DFT results

- ScNiNS in P4/mmm: r2SCAN mean atomic volume 13 Å^3/atom
- TaCsAs2O8 in C2/m, no. 12, biaxially strained by +1% in the (010) plane: LC-ωPBE computed VBM–CBM gap 10.9 eV